Calculated properties

Formula  System  Method  Remark  Result
interstitial hydrogen just below the aluminum-terminated (100) surface of NiAl  the most weakly bound atom of an adsorbed layer of 10.6 H atoms/nm² (7 per cell), with the others left on the surface, most stable site up to 2.15 Å deep  rev-vdW-DF2  -  largest displacement of a host atom (in the cell, from all its H atoms together) 0.37 Å; strain energy of the host lattice (in the cell, from all its H atoms together) 0.62 eV
inward-diffusion transition state of H at the ferromagnetic Co(0001) surface  the most weakly bound atom of an adsorbed layer of 10.5 H atoms/nm² (5 per cell), with the others left on the surface, between its most stable site up to 2.15 Å deep and that 2.15 to 4.3 Å deep  rev-vdW-DF2  -  largest displacement of a host atom (in the cell, from all its H atoms together) 0.29 Å; strain energy of the host lattice (in the cell, from all its H atoms together) 0.41 eV
subsurface interstitial S under the Pd(100) surface  1.6 S atoms/nm², most stable site 2.15 to 4.3 Å deep  rev-vdW-DF2  -  largest displacement of a host atom 0.45 Å; strain energy of the host lattice 1.52 eV
atomic P adsorbed on stepped Ru(10-15)  1.0 P atoms/nm², most stable site  rev-vdW-DF2  -  largest displacement of a host atom 0.10 Å; strain energy of the host lattice 0.19 eV
subsurface interstitial S under the Ni-terminated δ-Ni2Si(100) surface  axes b < a < c, 1.9 S atoms/nm², most stable site 2.15 to 4.3 Å deep  rev-vdW-DF2  a host atom moved far off its site; metastable, as a structure with a displaced host atom lies over 1 eV lower  largest displacement of a host atom 1.24 Å; strain energy of the host lattice 2.95 eV